First-principles data

With hybrid DFT (HSE06), we obtain for rhombohedral perovskite lanthanum gallate a calculated direct band gap of 5.605 eV. In the lab, LaGaO3 (orthorhombic perovskite, Pnma) shows a band gap of 4.4 eV.
Calculations on CsKS [P4/nmm] with DFT (LDA) yield a calculated direct band gap of 2.018 eV.